DFT results

Calculations on MgZn3Zr4Rh4 (I4mm) with DFT-HSE06 yield a calculated band gap of 0.00 eV.
Calculations on B2Cl3I3 (Pm) (at 1.5 GPa) with G0W0+BSE yield a binding energy E_b of the lowest-energy direct exciton of 1.831 eV, a lowest bright exciton energy of 4.622 eV and a refractive index at 589 nm including excitonic effects of 1.860.
With DFT-r2SCAN, we obtain for Cr3N2 (R-3m) a mean atomic volume of 9.8 Å^3/atom.
With DFT-r2SCAN, we obtain for TiAlB4 (P6/mmm) (1 + 1 superlattice) a calculated band gap of 0.00 eV.